[PBEsol] a single Rh adatom at a B step (with a triangular microfacet), with In in every second site of its edge, of Rh(111) (remark: the same calculation in r2SCAN+rVV10 missed its lab check on metal adatoms; the adatom is metastable, as it's lower once it enters or rearranges the surface; the added element's arrangement is assumed): adatom adsorption energy at the lower step edge, referenced to the isolated atom (negative if bound) = -5.893 eV
[r²SCAN+rVV10] one adsorbed Cu atom at a step along the close-packed direction of Cu(100) with an alternating Cu–Co edge (remark: this method missed its lab check on metal adatoms; the added element's arrangement is assumed): adatom adsorption energy at the lower step edge, referenced to the isolated atom (negative if bound) = -3.924 eV
[r²SCAN+rVV10] single Al adatom at a type-A step edge (square microfacet) of Ru(0001) (remark: this method missed its lab check on metal adatoms; the slab's magnetism may be an artefact): adatom adsorption energy at the lower step edge, referenced to the isolated atom (negative if bound) = -5.610 eV